With r2SCAN, we obtain for Er2TeO6 (P42/mnm) a formation energy of -2.8 eV/atom.
With r2SCAN, from the Fermi surface, we obtain for V3Re2Ge (P63/mmc) a mean plasma frequency of 2.82 eV.